When interstitial H in cubic RhBiS (No. 198) (at the allowed chemical potentials that minimize its formation energy) is calculated with r2SCAN with HSE06 band edges, the defect formation energy at mid-gap is 1.36 eV.
We ran r2SCAN+rVV10 with HSE06 band edges on a Sn vacancy in stannite-type SnHgCu₂Te₄ (at the allowed chemical potentials that minimize its formation energy) (remark: further charges may be stable) and found that its defect formation energy at mid-gap is 2.15 eV.